First-principles data

Task: estimate the rev-vdW-DF2 result for the step Al(acac)_ad → Al_ad + acac_ad on the Rh(211) slab (acac: acetylacetonate).
Answer: Al-O distance in the transition state (breaking bond) 2.43 Å, magnitude of the transition state's imaginary frequency (rigid slab) 65 cm-1, net Bader charge on the adsorbate in the transition state 0.86 e and zero-point correction to the forward barrier -0.02 eV

Task: estimate the rev-vdW-DF2 result for the reaction Al(hfac)Cl* → AlCl* + hfac* on Al-terminated θ-CuAl2(001) (hfac: hexafluoroacetylacetonate) (remark: DFT didn't follow the whole path).
Answer: Al-O distance in the transition state (breaking bond) 2.78 Å, magnitude of the transition state's imaginary frequency (rigid slab) 14 cm-1, net Bader charge on the adsorbate in the transition state -2.52 e and zero-point correction to the forward barrier -0.03 eV